Computed values

When an O atom (bonded to 2 In and 1 Zn; 3.35 Å from the defect) at interstitial H (charge -1; as H on metal; nearest metals In at 1.9 Å, In at 2.0 Å, In at 3.6 Å, In at 3.7 Å and In at 3.7 Å) in amorphous InGaZnO4 of low density (5.53 g/cm³) is calculated with r²SCAN (remark: not checked against measurements; a learned potential made the glass; usually not the lowest form at this charge; without the cell's charged background, about 0.2 eV higher per unit of positive charge; with the core hole its sign may differ), the O 1s binding energy shift in the initial-state approximation, relative to the O mean in the pristine film is -0.20 eV and the initial-state O 1s core-level shift (CLS) from the same atom's binding energy in the pristine structure is -0.03 eV.

We ran r²SCAN on an O atom (bonded to 2 In, 1 Ga and 1 Zn; 2.60 Å from the defect) at an O vacancy (charge +2; the missing O was bonded to 1 In, 1 Ga and 1 Zn; nearest metals Ga at 2.1 Å, Zn at 2.1 Å, In at 2.3 Å, In at 3.7 Å and In at 3.8 Å) in a-InGaZnO (In:Ga:Zn = 2:1:1) (remark: not checked against measurements; a learned potential made the glass; without the cell's charged background, about 0.2 eV higher per unit of positive charge; with the core hole its sign may differ) and found that its O 1s binding energy shift in the initial-state approximation, relative to the O mean in the pristine film is 0.55 eV and its initial-state O 1s core-level shift (CLS) from the same atom's binding energy in the pristine structure is 0.34 eV.